First-principles data

TM gives the (100) surface of K2MgGeSe4 [I-42m] (11.9 Å film) (remark: doubtful: it includes the strain energy of another functional's geometry) a specific surface energy of 0.32 J/m2.
HISS predicts that In3As2Sb(110) surface [Cmc2_1] (film 8.6 angstroms in thickness) (remark: doubtful: it includes the strain energy of another functional's geometry) has a specific surface energy of 0.47 J/m2.
DFT (PBEsol) gives the (001) surface of BiGaO3 [P21/c] (3.8 Å film) a specific surface energy of 0.39 J/m2.
DFT (r2SCAN) predicts that AlIrZrMg(110) surface [F-43m] (film 4.5 angstroms in thickness) has a specific surface energy of 1.47 J/m2.
DFT-LDA predicts that Ti4C2PSe(11-20) surface [P-6m2] (film 8.0 angstroms in thickness) (remark: doubtful: it includes the strain energy of another functional's geometry) has a specific surface energy of 2.48 J/m2.
PET-OMat-S (machine-learned potential) gives Ga2PtIrBa(100) surface [P4/nmm] (film 4.4 angstroms in thickness) a specific surface energy of 0.80 J/m2.
PET-OMAD-S (machine-learned potential) gives Pd2ScMg2(10-10) surface [P-3m1] (film 11.7 angstroms in thickness) a specific surface energy of 1.33 J/m2.
hybrid DFT (HSE06) predicts that the (100) surface of La5CoAu2 [Pbam] (4.5 Å film) (remark: doubtful: it includes the strain energy of another functional's geometry) has a specific surface energy of 0.66 J/m2.
DFT (PBEsol) predicts that Pt4Ca3Si2(010) surface [C2/m] (film 8.5 angstroms in thickness) has a specific surface energy of 1.22 J/m2.
BEEF-vdW gives Zn2NiCo(110) surface [Fm-3m] (film 6.0 angstroms in thickness) (remark: doubtful: it includes the strain energy of another functional's geometry) a specific surface energy of 1.62 J/m2.
r2SCAN+rVV10 predicts that Ir2FeTi3(101) surface [P4/mmm] (film 14.0 angstroms in thickness) has a specific surface energy of 3.06 J/m2.
hybrid DFT (HSE06) predicts that CuSbTe(010) surface [Pnma] (film 8.6 angstroms in thickness) (remark: doubtful: it includes the strain energy of another functional's geometry) has a specific surface energy of 0.41 J/m2.
PET-OMat-S (machine-learned potential) predicts that the (10-10) surface of MgScPt [P-62m] (12.3 Å film) has a specific surface energy of 1.09 J/m2.
DFT-LDA gives the (110) surface of WPt2Ge3 [Pmc21] (10.1 Å film) (remark: doubtful: it includes the strain energy of another functional's geometry) a specific surface energy of 1.87 J/m2.
DFT (PBEsol) predicts that the (010) surface of ZrTi5C6 [C2/m] (13.9 Å film) has a specific surface energy of 3.89 J/m2.
PET-MAD-S 1.6 (machine-learned potential) gives the (001) surface of Cd3O2Cl2 [P21/c] (6.0 Å film) a specific surface energy of 0.61 J/m2.
hybrid DFT (HSE06) gives MnTaGe(10-10) surface [P-62m] (film 22.2 angstroms in thickness) (remark: doubtful: it includes the strain energy of another functional's geometry) a specific surface energy of 2.34 J/m2.
PET-OMat-S (machine-learned potential) gives Ga3RhIr2Zr3(10-10) surface [P-62m] (film 18.6 angstroms in thickness) a specific surface energy of 1.94 J/m2.
DFT-LDA predicts that the (11-20) surface of CdCN2 [R-3m] (12.3 Å film) (remark: doubtful: it includes the strain energy of another functional's geometry) has a specific surface energy of 0.60 J/m2.
r2SCAN+D4 gives rutile MgF2(101) surface (film 12.8 angstroms in thickness) a specific surface energy of 0.98 J/m2.
CHGNet 0.3.0+D3(BJ) (machine-learned potential) predicts that FeRbO6I(11-20) surface [P312] (film 10.1 angstroms in thickness) has a specific surface energy of 0.69 J/m2.
DFT (r2SCAN) gives NiZr2Si2(010) surface [C2/m] (film 3.9 angstroms in thickness) a specific surface energy of 2.36 J/m2.
DFT (PBEsol) gives AgMgF4(001) surface [P2_1/c] (film 5.4 angstroms in thickness) a specific surface energy of 0.44 J/m2.
mBEEF gives SnAg2BaS2Se2(100) surface [C2] (film 4.1 angstroms in thickness) (remark: doubtful: it includes the strain energy of another functional's geometry) a specific surface energy of 0.23 J/m2.
DFT (PBEsol) gives PtSrAs(11-20) surface [P-6m2] (film 4.3 angstroms in thickness) a specific surface energy of 0.90 J/m2.
r2SCAN+rVV10+SOC predicts that the (11-20) surface of LaPdSi [P63/mmc] (6.3 Å film) has a specific surface energy of 1.55 J/m2.
PET-OMAD-S (machine-learned potential) predicts that Al3Zn2(0001) surface [P-3m1] (film 11.5 angstroms in thickness) has a specific surface energy of 0.82 J/m2.
HSE12s gives ZnYMgCa(110) surface [P4mm] (film 7.6 angstroms in thickness) (remark: doubtful: it includes the strain energy of another functional's geometry) a specific surface energy of 0.81 J/m2.
DFT (PBEsol) predicts that Cu4PdPt5(101) surface [P4/mmm] (film 10.8 angstroms in thickness) has a specific surface energy of 2.13 J/m2.
r2SCAN+D3(BJ)+SOC predicts that ordered GaP0.75Sb0.25(010) surface [Cm] (film 7.9 angstroms in thickness) (remark: doubtful: it includes the strain energy of another functional's geometry) has a specific surface energy of 0.85 J/m2.
DFT (r2SCAN) predicts that Bi2Se3(100) surface [P2_1/m] (film 14.4 angstroms in thickness) has a specific surface energy of 0.12 J/m2.
WC predicts that Heusler PbPd2Sc(110) surface (film 9.3 angstroms in thickness) (remark: doubtful: it includes the strain energy of another functional's geometry) has a specific surface energy of 1.09 J/m2.